{"formula": "methylated amorphous SiO2 with 2.8 Si-CH3/nm² and 1.4 OH/nm² (model of SiOCH)", "case": "reaction MeSO3H → O3SMe* + H* (by O-H scission, opening one of the surface's Si-O bonds; MeSO3H = methanesulfonic acid), in-plane cell area 1.45 nm²", "xc": "ωB97M-V//r2SCAN+rVV10", "remark": "not checked against measurements; one patch of a glass that a learned potential made; the slab may have a lower form", "reaction energy (from the separated reactants to the adsorbed products) [eV]": 0.33}
{"formula": "non-crystalline InGaZnO4", "case": "In atom (bonded to 6 O; 2.51 Å from the defect) at interstitial H (charge -1; as a hydroxyl; nearest metals In at 2.5 Å, In at 2.5 Å, In at 2.6 Å, Zn at 2.9 Å and Ga at 3.1 Å)", "xc": "r2SCAN", "remark": "such values missed their lab check, which had only other elements; a learned potential made the glass; metals trap two of the electrons, and in HSE06 such forms are almost never as stable as charge +1; includes a lasting rearrangement of the glass", "quadrupole coupling C_Q of ¹¹⁵In [MHz]": 136, "field-gradient asymmetry η": 0.73}
{"formula": "one Ir atom on free-standing monolayer 1H-TaS2 with two S vacancies, one in each face and as close as they can be", "xc": "r2SCAN+rVV10 on rev-vdW-DF2 geometries", "remark": "this method missed its lab check; noisy, as this method makes the sheet falsely magnetic", "binding energy (at its deepest site, against the free atom, positive if bound) [eV]": 8.38, "energy relative to the free atom (at the transition state for passing through) [eV]": -6.78, "energy relative to an adatom on the pristine sheet (at its deepest site) [eV]": -3.24, "energy relative to an adatom on the pristine sheet (at the transition state for passing through) [eV]": -1.64}
{"formula": "molybdenum", "sg": "Im-3m", "case": "bound vacancy–bromine pair, bromine uptake from gaseous Br2 at a site bordered by 14 Mo, counting the cost of creating the vacancy", "xc": "PBEsol on rescaled r2SCAN geometries", "remark": "not checked against measurements", "solution energy (without zero-point energy) [eV]": 2.67, "solution energy (with zero-point energy from r2SCAN) [eV]": 2.68}
{"formula": "nickel monosilicide", "sg": "Pnma", "case": "zinc in an interstitial position (Zn(i))", "xc": "PBEsol on r2SCAN geometries", "remark": "not checked against measurements; it pushes an atom of Ni off its site", "solution energy (against bulk Zn) [eV]": 2.33}
{"formula": "one Ne atom on free-standing monolayer 1H-MoS2 with O in place of one S of the upper face", "case": "in its physisorption well on the upper side", "xc": "HSE06-D3(BJ) on r2SCAN+rVV10 geometries", "computed gap between the filled and empty levels at Γ (in a periodic sheet of 81 atoms) [eV]": 2.12}
{"formula": "dissociation of gas-phase GeF(OH)3⁺ into Ge(OH)3⁺ and F", "xc": "ωB97M-V//ωB97X-D3(BJ)", "remark": "not checked against measurements", "dissociation energy at 0 K [eV]": 1.74}
{"formula": "amorphous MoO3 with 4.1 OH per nm² (a model of molybdenum's native oxide)", "case": "reaction HfCp2Me2 → Hf(C5H5)2Me* + Me* (HfCp2Me2 = bis(cyclopentadienyl)dimethylhafnium), 1.46 nm² cell", "xc": "r2SCAN+rVV10", "remark": "this method missed its lab check on barriers; from a constrained structure, not a true saddle; one patch of a glass that a learned potential made", "activation barrier (from the adsorbed state) [eV]": 0.82, "transition-state energy (relative to the separated reactants) [eV]": -0.09}
{"formula": "amorphous HfO2 between W(110) electrodes", "case": "Hf atom (bonded to 4 O at 1.99 to 2.44 Å and 3 W at 2.92 to 3.69 Å; 2.7 Å into the amorphous HfO2 from the electrode's outer plane) in a stack", "xc": "r2SCAN ΔSCF", "remark": "atoms' shifts narrowly missed their lab check; one small model of the interface; the stack has a lower, rebuilt form; a final state screened by an electron from the metal, up to 1 eV under the poorly screened one; the oxide's binding energies are probably too high", "difference of the Hf 4f binding energy from that of gaseous HfF4 (the solid's counted from the Fermi level, and the gas's from the vacuum level) [eV]": -9.24}
{"formula": "amorphous In-Ga-Zn oxide (In:Ga:Zn = 3:1:2)", "case": "Zn atom (bonded to 4 O at 1.95 to 2.04 Å), defect-free, quenched sample 5", "xc": "HSE06 on r2SCAN geometries", "remark": "such values missed their lab check; a learned potential made the glass", "quadrupole coupling C_Q of ⁶⁷Zn [MHz]": 13.5}
{"formula": "gas-phase dissociative electron attachment e⁻ + Ti(NMe2)3 → Ti(NMe2)2⁻ + NMe2", "xc": "ωB97M-V//ωB97X-D3(BJ)", "remark": "not checked against measurements", "thermochemical threshold energy at 0 K [eV]": 3.17}
{"formula": "Ca5Pd2", "sg": "C2/c", "case": "r2SCAN-relaxed structure, b < c < a", "xc": "r2SCAN+SOC + Boltzmann transport with a constant mean free path", "remark": "not checked against measurements", "transverse orbital magnetoresistance Δρ/ρ (averaged over three axes, with field times mean free path at 100 T nm) [%]": 4.6, "transverse orbital magnetoresistance Δρ/ρ (averaged over three axes, with field times mean free path at 1000 T nm) [%]": 99, "longitudinal orbital magnetoresistance Δρ/ρ (averaged over three axes, with field times mean free path at 100 T nm) [%]": 2.7, "longitudinal orbital magnetoresistance Δρ/ρ (averaged over three axes, with field times mean free path at 1000 T nm) [%]": 49}
{"formula": "a-Si3N4 with an areal density of 4.3 per nm² for NH2 and 4.3 per nm² for NH", "case": "reaction [C2H3O2]* + WF6 → F* + [C2H3O2]WF5 at a full inhibitor layer of acetic acid (bound by AcOH + NH2* → C2H3O2* + NH3; 4.3 per nm²), in-plane cell area 1.16 nm²", "xc": "rev-vdW-DF2//r2SCAN+rVV10", "remark": "not checked against measurements; a higher saddle may lie on the way; from a constrained structure, not a true saddle; its edge-sharing tetrahedra may be unusually reactive; one patch of a glass that a learned potential made; the slab has a lower form", "transition-state energy (relative to the separated reactants) [eV]": 0.99, "activation barrier (from the adsorbed state) [eV]": 1.36}
{"formula": "the gas-phase reaction HfCl4 + B(OH)(OSiH3)2 → Hf(OB(OSiH3)2)Cl3 + HCl", "case": "second reactant: a molecular model of boron's hydroxyl; surface modeled: silica", "xc": "transition-state theory with Eckart tunneling on PBE0-D3(BJ)//ωB97X-D3(BJ)", "remark": "not checked against measurements; another of the model's groups binds in the highest saddle, which may lie too low", "log10 of the rate constant in cm³ molecule⁻¹ s⁻¹ (100 °C, high-pressure limit)": -15.7, "log10 of the rate constant in cm³ molecule⁻¹ s⁻¹ (200 °C, high-pressure limit)": -15.7, "log10 of the rate constant in cm³ molecule⁻¹ s⁻¹ (300 °C, high-pressure limit)": -15.6, "log10 of the rate constant in cm³ molecule⁻¹ s⁻¹ (400 °C, high-pressure limit)": -15.5}
{"formula": "hydroxylated (-111) surface of monoclinic HfO2 with 2.3 terminal and 2.3 bridging OH groups per nm²", "case": "N atom (in C8H20HfN2; bonded to 2 C and Hf, and to Hf of the surface) of the adsorbed product of the step O-H* + O-Hf(NEt2)3* → (O)2Hf(NEt2)2* + HNEt2 (earlier: Hf(NEt2)4 binds at O-H and loses NEt2 as HNEt2), at a coverage of 0.76/nm²", "xc": "PBEsol ΔSCF on r2SCAN+rVV10 geometries", "remark": "not checked against measurements; the product may have lower forms", "core-level N 1s binding-energy shift (relative to N bonded to 2 C and Hf in gaseous Hf(NEt2)4) [eV]": 0.21}
{"formula": "surface step SiClOC(CH3)(CHC(CH3)(O))* → acac* + SiCl* on the Co/Si-terminated CoSi2(110) surface", "case": "acac: acetylacetonate", "xc": "RPBE//rev-vdW-DF2", "activation barrier from the adsorbed reactant [eV]": 0.81}
{"formula": "Al2O3 on Si(001) with an interfacial SiO2 layer", "case": "O atom (bonded to 2 Si at 1.60 to 1.67 Å with an angle of 139°; 3.3 Å from the defect's centre; 0.8 Å into the amorphous SiO2 from the Si/SiO2 interface at the channel's lower face) at a Si dangling bond (backed by three Si) (charge -1; 0.3 Å into the Si from the Si/SiO2 interface at the channel's lower face) in a stack", "xc": "HSE06 ΔSCF", "remark": "atoms' shifts narrowly missed their lab check; one small model of the interface", "core-level O 1s binding-energy shift (relative to the same atom without the defect) [eV]": -0.54}
{"formula": "H interstitial in amorphous In-Ga-Zn-O (In:Ga:Zn = 1:2:1)", "xc": "DD-PBE0 + transition-state theory with r2SCAN prefactors", "remark": "a learned potential made the glass; the activation energy is too high, to judge by measurements", "standard deviation over samples of the activation energy of the defect's diffusivity (charge +1, 100 to 400 °C) [eV]": 0.18}
{"formula": "bare Au(111)", "case": "ordered monolayer of the thiol C4H10S (R-SH → RS* + ½ H2, R = butyl)", "xc": "rev-vdW-DF2", "remark": "this kind of calculation missed its lab check; without the metal adatoms that real thiolates bind; without the herringbone reconstruction", "packing density with the lowest energy per molecule (out of 3.92, 4.58 and 5.49) [molecules/nm²]": 4.58}
{"formula": "Gd-doped polar orthorhombic Hf0.5Zr0.5O2 (Pca2₁) with Gd on 18.8% of cation sites and charge-compensating vacancies on 4.69% of O sites", "case": "zero stress, one Hf13Zr13Gd6O61 special quasirandom structure (SQS)", "xc": "HSE06", "remark": "not checked against measurements; the polar phase is strongly distorted; a more distorted form of the stress-free polar phase is lower", "mean optical permittivity": 4.37}
{"formula": "initial complex formed between ScBr3 and HCl in the gas phase before protolytic cleavage to ScBr2Cl and HBr", "case": "spin singlet", "xc": "ωB97X-D3(BJ)", "entropy at 298 K and 1 bar relative to the separated reactants [J/(mol K)]": -116.5, "total Hirshfeld charge on the first reactant's atoms [e]": -0.27}
{"formula": "bare W(110)", "case": "inhibitor layer of acetic acid (bound by AcOH → C2H3O2* + ½ H2), 1.48 nm² cell", "xc": "RPBE//r2SCAN+rVV10", "remark": "r2SCAN+rVV10 missed its lab check on layers' densities and losses", "saturation coverage (until sites run out or further molecules gain over 1.6 eV less than the first) [molecules per nm²]": 6.7}
{"formula": "amorphous Ta2O5 with 4.7 OH per nm²", "case": "(benzene)(1,3-cyclohexadiene)ruthenium adsorbed, 1.27 nm² cell", "xc": "ωB97M-V//r2SCAN+rVV10", "remark": "not checked against measurements; one patch of a glass that a learned potential made; the slab has a lower form", "molecular adsorption energy (negative if bound) [eV]": -1.37}
{"formula": "aqueous conversion of [MoOCl(OH)2(H2O)2] (distorted octahedral, doublet) to [MoOCl(OH)2(H2O)] (square pyramidal, doublet)", "case": "balanced with H2O(l)", "xc": "LC-ωPBE-D3(BJ)/SMD//B3LYP-D4 with no outer waters", "remark": "not checked against measurements", "standard Gibbs energy change at 25 °C [kJ/mol]": 1.5}
{"formula": "rock-salt magnesia", "case": "boron replacing magnesium (B(Mg)), charge state +1, off-center B, free-carrier scattering neglected, defect concentration 1×10²⁰ cm⁻³", "xc": "PBEsol (partly with r2SCAN force constants) + T-matrix and Boltzmann transport", "remark": "the same calculation in r2SCAN missed its lab check on dopants that give free carriers; the defect's scattering is probably a little low", "reduction of the lattice thermal conductivity at 300 K [%]": 25, "added thermal resistivity at 300 K [m K/kW]": 6.3}
{"formula": "reaction TaF5(g) + 5/3 (CH3)3CNH2(g) → TaN(s) + 5/3 CH3C(CH2)CH3(g) + 1/3 N2(g) + 5 HF(g)", "xc": "RPBE//rev-vdW-DF2", "remark": "this method missed its lab check, putting depositions too far uphill", "electronic reaction energy [eV]": 5.21, "reaction free energy with each gas at 1 bar (200 °C) [eV]": 2.05, "reaction free energy with each gas at 1 bar (300 °C) [eV]": 1.46, "reaction free energy with each gas at 1 bar (400 °C) [eV]": 0.87}
{"formula": "gas-phase dissociation GeCl3(SMe) → GeCl3 + SMe", "xc": "r2SCAN-D4//ωB97X-D3(BJ)", "remark": "not checked against measurements", "bond dissociation energy at 0 K [eV]": 2.88}
{"formula": "the reaction Cu(P(CH3)3)(acac)* → Cu(CH3C(O)CHC(CH2)O)(P(CH3)3)* + H* on Al-terminated θ-CuAl2(001)", "case": "acac: acetylacetonate", "xc": "harmonic transition-state theory on RPBE//rev-vdW-DF2", "remark": "a bond is so stretched that an adsorbate may be little more than its pieces; a reactant or product has no intact minimum", "log10 of the forward rate constant in s⁻¹ (200 °C)": -3.8, "log10 of the forward rate constant in s⁻¹ (300 °C)": -0.8, "log10 of the forward rate constant in s⁻¹ (400 °C)": 1.3}
{"formula": "unsupported 6-cation-layer Hf0.5Zr0.5O2 (100) slab cleaved from the antipolar Pbca phase", "case": "indexed with a = 10.0 Å, b = 5.2 Å, c = 5.1 Å, alternating Hf/Zr layers, coverage of 3 H2O per 27 Å² surface cell on each side", "xc": "r2SCAN+rVV10", "remark": "the same calculation in HSE06 missed its lab check; some molecules are loosely bound and turn easily; sensitive to the arrangement of H; the k-mesh can miss a band edge", "ionisation energy (from the bulk band edge, face with the higher vacuum level) [eV]": 7.87, "ionisation energy (from the bulk band edge, face with the lower vacuum level) [eV]": 6.49}
{"formula": "diffusion of the Si self-interstitial along the coincidence interface of Si-terminated CoSi2(111) with N-terminated WC-type TaN(0001)", "case": "matched at 7:12 surface cells, rotated by 10.9°, TaN strained by -2.2% and -2.2%", "xc": "r2SCAN", "remark": "this method missed its lab check; an idealized interface; a path might leave an antisite behind; the defect's lowest form includes an antisite, and might come apart; a lower structure may exist; the clean interface may be only metastable", "migration barrier in the easiest direction minus the bulk's [eV]": -0.83, "migration barrier in the easiest direction minus the bulk's, plus the segregation energy [eV]": -2.95}
{"formula": "amorphous Al2O3 with 7.2 OH per nm²", "case": "reaction OH* + PhCOOH → C7H5O2* + H2O (PhCOOH = benzoic acid), 1.11 nm² cell", "xc": "r2SCAN+rVV10", "remark": "this method missed its lab check on barriers; a lower path may exist; an unconfirmed saddle; one patch of a glass that a learned potential made; the slab has a lower form", "transition-state energy (relative to the separated reactants) [eV]": -1.18}
{"formula": "glassy HfAl2O5", "case": "reaction Al-O + HF → Al-F + H-O of one molecule with one Al-O bond, at one 1.88 Å bond selected for low product energy, attacked Al coordinated by 6 O, leaving O by 3 Al, Al–O–Al angles of 89° and 120° to the breaking bond", "xc": "r2SCAN on r2SCAN+rVV10 geometries", "remark": "the same calculation in r2SCAN+rVV10 missed its lab check on reaction energies; a learned potential made the glass; other bonds change too; the search is unsure in glasses with a metal; the molecule falls apart with no barrier; includes a lasting rearrangement of the glass", "reaction energy (from the free gas and the empty glass, negative if favourable) [eV]": -1.51}